First-principles data

## AlGaSeSTe [Cc]
r²SCAN results
effective mass of electrons: 0.41 m0

## Zr2PdAl3 [R-3m], substitutional vanadium impurity at the Zr site, 1/8 substitution
r²SCAN results
density of electronic states g(E) within roughly 0.4 eV on either side of the Fermi level: 0.544 states/eV per atom
spin polarisation near the Fermi level: -14.23 %
total spin moment per cell: 7.59 Bohr magnetons
maximum atom-resolved spin moment: 2.635 Bohr magnetons

## CsNaCd2Sb2 [P-3m1], substitutional Bi impurity at the Sb site (Bi_Sb), 1/8 substitution
LDA results
density of electronic states g(E) within roughly 0.4 eV on either side of the Fermi level: 0.152 states/eV per atom

## MgZn2O3(010) [Pmn21], 9.6 Å slab
HSE06 results
surface energy σ: 1.38 J m⁻²

## BaSrMg2Bi4(100) [I4mm], 6.9 Å slab
r²SCAN results
surface energy σ: 0.68 J m⁻²

## LaCrS3(010) [Pnma], 3.8 Å slab
PBEsol+DMFT results
largest lasting magnetic moment of any d shell in the paramagnetic regime: 2.762 Bohr magnetons
maximum equal-time d-shell moment: 3.103 Bohr magnetons

## ScIn2CrO6 [R3]
PBEsol results
effective mass of electrons: 0.38 m0

## Co2Pt3Cu(101) [P4/mmm], 5.2 Å slab
r²SCAN results
density of electronic states g(E) within roughly 0.2 eV on either side of the Fermi level: 0.782 states/eV per atom
spin polarisation near the Fermi level: -36.26 %
maximum atom-resolved spin moment: 2.276 Bohr magnetons